Simulation summary

YAlSi (P31m), neutral O interstitial (O_i), 27-atom supercell, referenced to the pure elements by SevenNet-0 (machine-learned potential) -> E_f -3.14 eV
TiCoAl (Cmcm), (100) surface, 7.7 Å film by PBEsol -> workfunction 4.10 eV
ScTiIr (Pnma) by HSE06 -> calculated band-gap energy 0.00 eV
alpha-PbO2, Sb replacing Pb (SbPb), substitution level 1/8 by PBEsol -> substitutional energy -2.61 eV
SrCaWO5 (P1) by PBEsol -> electron band mass 3.25 m₀
La2Pd2O5 (P42/m), (110) surface, 9.4 Å film by r²SCAN -> surface formation energy 1.25 J m⁻²
Ti4C3As (P63/mmc) by LDA (remark: doubtful: it includes the strain energy of another functional's geometry) -> enthalpy of formation -1.01 eV atom⁻¹
Hf2VSe6 (R-3) by LDA -> magnetization M 0.13 μB per atom